Simulation summary

Formula, Symmetry, System, Method, Remark, Result
Cs2CrClBr5, I4mm, -, PET-OMat-S (machine-learned potential), -, ΔH_f -1.4 eV/atom
cubic potassium manganese chloride, -, 4 GPa, HSE, doubtful, CBM effective mass 0.82 m_0
C18H16N2O4, P-1, "-3% (100) biaxial strain, out-of-plane dimension fixed", HSE06+D3, -, calculated electronic band gap 3.5 eV
PdTaF6, Fm-3m, -, SOGGA, "doubtful: the average over energy may be far from the value at the Fermi level itself, and can even change the other way", mean density of states in a window of roughly ±0.2 eV centred on E_F 1.006 states/eV per atom
Cu3Ag2Sn, Amm2, +1.2% uniaxial strain along [100], r²SCAN, -, maximum first-shell bond length around copper 2.998 Å; mean transverse strain ε_trans -0.499 %
Co2Cu3In5, P3m1, -, AM05, doubtful, mean density of states in a window of roughly ±0.2 eV centred on E_F 0.621 states/eV per atom
Zr3Ni4Ge4, Immm, (001) in-plane biaxial strain of +1.2%, GGA-PBEsol, -, mean atomic volume 15 A^3/atom
Mg2MoO5, Cmcm, 5 GPa, HSE, -, "calculated direct gap E_g,dir 3.471 eV"
wurtzite-stannite copper zinc germanium sulfide, Pmn2_1, "[010] axis strained by +1.6%, remaining dimensions unchanged", MACE-MPA-0+D3(BJ) (machine-learned potential), -, "strain energy 1.742 meV/atom; σ (uniaxial, tension positive) 1.885 GPa"
PtCuSn6, R-3, -, GGA-PBEsol, without LO-TO splitting, top zone-centre optical mode 198 cm^-1
NiRhF6, P312, -, r²SCAN, -, ΔH_f -1.9 eV/atom
AlB3N4, Amm2, -, HSE06+BSE, -, lowest direct exciton binding energy 0.411 eV; refractive index at 589 nm including excitonic effects 2.114
Mg2GdPt9, R-3m, -, OFR2, -, calculated electronic band gap 0.0 eV
Zn4SSe2Te, Pmm2, -, Stillinger-Weber (force field), -, mean atomic volume 24 A^3/atom
TlHO, P-1, -, rev-vdW-DF2, -, mean density of states in a window of roughly ±0.2 eV centred on E_F 0.497 states/eV per atom; G_Hill 7.73 GPa; VRH Young's modulus 20.45 GPa; polycrystalline Poisson's ratio ν (Hill average) 0.323
C10H10Cl2CdN6O2, P-1, -, G0W0+BSE, -, lowest direct exciton binding energy 2.372 eV; refractive index at 589 nm including excitonic effects 1.754